Calculated properties

## chlorinated monoclinic HfO2(-111), with 2.3 terminal Cl and 6.9 bridging Cl per nm², one impact of a neutral 15 eV Ar atom, incident along the normal, aimed at a point 0.1 Å from the highest atom, which is Cl, on a line that passes 0.07 Å from Cl 2.1 Å above the top and 0.70 Å from Hf 0.2 Å below the top, slab at 0 K
r2SCAN molecular dynamics results
remark: not checked against measurements; one trajectory, not a mean
N_broken (slab bonds, final): 0.00

## GaN (0001) bearing three Cl atoms for each four Ga atoms of the top layer, one impact of a neutral 15 eV Ar atom, incident along the normal, aimed at a point 0.1 Å from the highest atom, which is Cl, on a line that passes 0.13 Å from Cl 2.1 Å above the top and 0.40 Å from Ga at the top, slab at 0 K
RPBE molecular dynamics results
remark: not checked against measurements; one trajectory, not a mean
number of the slab's original bonds that stay broken between surviving atoms after relaxing: 6
number of new bonds in the slab between the atoms that remain, after relaxing: 4